Simulation summary

crystal  symmetry  system  theory  remark  result
rhombohedral NiAgF2(11-20)  R-3m  7.3 Å thin film  r2SCAN  -  workfunction 4.00 eV
Ba2Mg6In  C2/m  La substituting for Ba, 1 in 8  SevenNet-l3i5 (machine-learned potential)  -  substitution energy E_sub -0.03 eV
SiO2  -  (10-11)-oriented film, roughly 14 angstroms thick  PBEsol  -  cell parameter a 4.949 angstrom; cell length b 13.86 angstrom; avg. NN distance rNN 1.597 angstrom; distance between the outermost atomic planes 12.23 angstrom
tetragonal TaVMo6  P4/mmm  neutral vanadium on the Mo site (site 2 of 3), 32 atoms/cell  LDA  -  average DOS within approximately ±0.4 eV of the Fermi level 0.570 states/eV per atom
tetragonal Pt2AgGa  P4/mmm  substitutional Al impurity at the Ga site (Al_Ga), 1 in every 8 substituted  PBEsol  -  average DOS within approximately ±0.4 eV of the Fermi level 0.255 states/eV per atom
VPt8  I4/mmm  (110) surface, 11.7 Å film  PET-OMat-S (machine-learned potential)  -  surface energy σ 1.80 J/m²
trigonal Ti2As  P31m  substitutional Hf impurity at the Ti site (Hf_Ti) (11-fold site), 1 in every 18 substituted  OFR2  -  average DOS within approximately ±0.4 eV of the Fermi level 0.964 states/eV per atom
tetragonal GaAl2AsSb2  I-4m2  -  r2SCAN+D3(BJ)-ATM  -  calculated Eg (direct) 0.804 eV
tetragonal HfCuSn  P4/nmm  substitutional Mn impurity at the Hf site (Mn_Hf), 1 in every 8 substituted  PBEsol  -  cell parameter a 4.047 angstrom; lattice parameter c 6.637 angstrom; average nearest-neighbor distance at the 9-coordinate dopant site 2.875 angstrom; change in average atomic volume -0.403 %
rhombohedral SrMgSe2(10-10)  R-3m  9.5 Å thin film  LDA  doubtful: the cells may differ in a second way, such as a distortion that only some of them made, so their differences needn't come from the stated change  calculated Eg (direct) 0.839 eV
triclinic TaMo3Se7Te  P1  substitutional P impurity at the Se site (P_Se) (site 1 of 7), 1 in every 14 substituted  r2SCAN+D3(BJ)  -  cell parameter a 3.381 angstrom; cell length b 5.850 angstrom; lattice parameter c 13.33 angstrom; average nearest-neighbor distance at the 3-coordinate dopant site 2.379 angstrom; change in average atomic volume -0.722 %
trigonal Hf2CoCu3Al2  P3m1  substitutional Ni impurity at the Cu site (Ni_Cu) (next to 3 Al, 3 Co, 1 Cu and 4 Hf), 1 in every 12 substituted  LDA  -  average DOS within approximately ±0.4 eV of the Fermi level 0.528 states/eV per atom
tetragonal ZrSe  P4/nmm  -  HSEsol  -  average DOS within approximately ±0.4 eV of the Fermi level 0.406 states/eV per atom
trigonal Sr3Cu2Zn2Sb4  P-3m1  substitutional Hg impurity at the Zn site (Hg_Zn), 1 in every 6 substituted  r2SCAN  -  substitution energy E_sub 0.47 eV
orthorhombic Mg4La2NdAg4  Immm  -  PBEsol  -  mean separation ⟨d⟩ between neodymium and its 13 closest neighbors 3.559 angstrom
D019 MoCo3  -  substitutional In impurity at the Mo site (In_Mo), 1 in every 6 substituted  r2SCAN  -  average DOS within approximately ±0.4 eV of the Fermi level 0.814 states/eV per atom; spin polarization ratio near the Fermi energy -23.99 %; net magnetic moment of the simulation cell (spin only) 9.496 Bohr magnetons; maximum local spin moment 0.830 Bohr magnetons
Mg4As7P  P1  -  TASK  -  electron effective mass m* 0.50 m0
La2Pd3AlSi4  P-4m2  neutral Si vacancy (site 1 of 3), 40-atom cell, from the pure elements  r2SCAN-L  doubtful: it includes the strain energy of another functional's geometry  energy of formation 0.88 eV
orthorhombic Ga2Al2PAs3  Amm2  substitutional Cd impurity at the Al site (Cd_Al) (next to 2 As and 2 P), 1 in every 8 substituted  HSE06  -  substitution energy E_sub 1.98 eV
YCo2Si2  I4/mmm  (100) surface, 5.7 Å film  HISS  -  calculated Eg 0.00 eV
rhombohedral In3Al2P3Sb2(11-20)  R3m  8.4 Å thin film  PET-OMat-S+D3(BJ) (machine-learned potential)  -  surface energy σ 0.64 J/m²
orthorhombic IrCo6Ni5  Cmmm  -  N12  -  average DOS within approximately ±0.4 eV of the Fermi level 1.306 states/eV per atom; spin polarization ratio near the Fermi energy -53.24 %; maximum local spin moment 1.622 Bohr magnetons
tetragonal YNiB4  I4/mmm  substitutional C impurity at the B site (C_B) (3-fold site), 1 in every 16 substituted  r2SCAN  -  cell parameter a 7.519 angstrom; lattice parameter c 8.412 angstrom; average nearest-neighbor distance at the 3-coordinate dopant site 1.639 angstrom; change in average atomic volume -0.921 %
tetragonal LaPdIn4Ga2  P4/mmm  neutral C interstitial defect (C_i), 32-atom simulation cell, with respect to the elemental phases  HSE06  doubtful: it includes the strain energy of another functional's geometry  energy of formation 3.20 eV
Mg4Zn4S5Se3  P3m1  In substituting for Zn (site 4 of 4), 1 in 12  r2SCAN+rVV10  doubtful  net magnetic moment of the simulation cell (spin only) 0.000 Bohr magnetons; maximum local spin moment 0.000 Bohr magnetons
orthorhombic Ba3SiCl2  Immm  -  PBEsol  without LO-TO splitting  ω_max(Γ) 209 cm⁻¹
rhombohedral BiAs3(0001)  R-3m  7.3 Å thin film  r2SCAN  -  electron affinity χ 4.27 eV
Ni2B  I4/mcm  Al substituting for B, 6.25% Al  HSE06  -  average DOS within approximately ±0.4 eV of the Fermi level 0.380 states/eV per atom
Si3C2Ge  Pmn21  (100) surface, 7.8 Å film  r2SCAN  -  electron affinity χ 4.73 eV
Ba2Ag3In6  P31m  neutral In-on-Ba antisite, 33-atom cell  r2SCAN+SOC  -  average DOS within approximately ±0.4 eV of the Fermi level 0.462 states/eV per atom
tetragonal CaZrFe4Si4  P4/mmm  neutral Si monovacancy (V_Si) (4-fold site), 40-atom simulation cell, with respect to the elemental phases  PBEsol  -  energy of formation 3.35 eV
orthorhombic Ba3Pb5  Cmcm  -  LDA  -  average DOS within approximately ±0.4 eV of the Fermi level 0.498 states/eV per atom